Simulation summary

Compound; Space group; System; Functional; Remark; Energy per atom referenced to the P21/m atomic arrangement [meV per atom]
Mo2SSe3; Pmn21; -; HSE06+D3; -; 0.308
ZrSeTe; P1, no. 1; -; PET-OMat-S (machine-learned potential); doubtful: it includes the strain energy of another functional's geometry; 1.858
AgAuS; Ima2, no. 46; ordered P1 structure with 50% unlike-atom pairs; optB88-vdW; doubtful: it includes the strain energy of another functional's geometry; 17.50
TeAsI; Cm; Pm order with 50% unlike pairs; vdW-DF-cx; doubtful: it includes the strain energy of another functional's geometry; -10.30